First-principles data

Q: What does r2SCAN give for tetragonal Sr2ZrSnO6 (space group I4/m) (+1.5% biaxial strain parallel to (001))?
A: The CBM effective mass is 0.52 mₑ.

Q: What does PBE give for rhombohedral GaAl3O6 (space group R-3) (under uniaxial strain of -1% in the [11-20] direction)?
A: The unit cell dimension a is 4.873 angstrom, the c-axis length is 26.57 angstrom, the density ρ is 4.529 g/cm^3, the average nearest-neighbour interatomic distance is 1.877 angstrom, the smallest first-neighbour distance of aluminum is 1.865 angstrom and the largest Al–ligand distance in the first coordination shell is 2.038 angstrom.

Q: What does PBE+D3(BJ)+SOC give for an isolated sheet of InS (uniaxial Δa/a_0 = +2.4%, with a the shortest lattice vector)?
A: The CBM effective mass is 0.24 mₑ.

Q: What does PBEsol give for 21R-SiC (under uniaxial strain of -0.75% in the [0001] direction)?
A: The directional harmonic mean hole mass ⟨1/m_h*⟩⁻¹ is 0.629 mₑ, the energy relative to the unstrained structure is 0.997 meV atom⁻¹ and the uniaxial stress σ (positive in tension) is -4.065 GPa.
Measurements on unstrained SiC (phase not stated) find a hole mass of 1 m_e.

Q: What does mBJ give for cubic NaBaTiNbO6 (space group F-43m)?
A: The computed minimum direct energy gap is 2.610 eV.

Task: estimate the PBEsol result for MoIrGe2 (space group P21).
Answer: DOS within ~0.2 eV of E_F 0.656 states/eV per atom

Q: What does PET-MAD-S 1.6 (machine-learned potential) give for cubic CaIn (space group Pm-3m) (under uniaxial strain of -2% in the [111] direction)?
A: The mean atomic volume is 27.7 Å³ per atom.

Q: What does PBE give for tetragonal HfZrO4 (space group P4/mmm) (at 4 GPa) (remark: doubtful)?
A: The directional harmonic mean hole mass ⟨1/m_h*⟩⁻¹ is 0.714 mₑ.

Q: What does PBE+D3(BJ) give for trigonal Zr2S3Se (space group P3m1)?
A: The elastic modulus C33 is 48.82 GPa, the elastic modulus C44 is 13.58 GPa and the directional harmonic mean hole mass ⟨1/m_h*⟩⁻¹ is 0.295 mₑ.

Q: What does PET-OMat-S (machine-learned potential) give for orthorhombic In2AlAs2Sb (space group Imm2)?
A: The elastic-constant Debye temperature T_D is 245.2 K.

Task: estimate the PBE result for Zr4Co2In5 (space group P2/m).
Answer: mean atomic volume 20.7 Å³ per atom

Task: estimate the r2SCAN result for orthorhombic Ag3CuAl8 (space group C222) ((001)-plane biaxial strain: +1.6%, cell clamped out of plane).
Answer: average nearest-neighbour interatomic distance 2.640 angstrom, smallest first-neighbour distance of silver 2.608 angstrom and largest Ag–ligand distance in the first coordination shell 2.838 angstrom